Calculated properties

When N on O's site in amorphous InGaZnO4 of low density (5.24 g/cm³) (mean over 3 sites with 1 In + 1 Ga + 1 Zn around the replaced O) is calculated with HSE06 (remark: a learned potential made the glass; not checked against measurements, and a related check on crystals missed; the RPA puts such levels lower in energy), the transition level (+1/-1) below E_c is 1.37 eV.

When F on O's site in amorphous In-Ga-Zn oxide (In:Ga:Zn = 3:1:1) (at an O site originally bonded to Ga at 1.86 Å, Zn at 2.06 Å, In at 2.34 Å, In at 2.48 Å) is calculated with HISS (remark: a learned potential made the glass; not checked against measurements; one site in one model), the transition level (+1/-1) below E_c is -0.95 eV.

When N occupying the oxygen site in amorphous 1:1:4 In-Ga-Zn oxide (O site originally coordinated by four Zn atoms at 1.99, 2.03, 2.04 and 2.09 Å) is calculated with HSE06 (remark: a learned potential made the glass; not checked against measurements, and a related check on crystals missed; a single hole may be bound too weakly; one site in one model), the donor level (+1/0) below E_c is 0.92 eV, the acceptor level (0/-1) below E_c is 1.08 eV, the donor level (+1/0) above E_v is 1.46 eV and the acceptor level (0/-1) above E_v is 1.30 eV.

We ran r2SCAN+rVV10+SOC on Be substituting for B in free-standing single-layer h-BN (remark: depends on the cell's size; the conduction band edge is a weakly bound state; such values missed their lab check) and found that its donor level (+1/0) below E_c is 5.66 eV.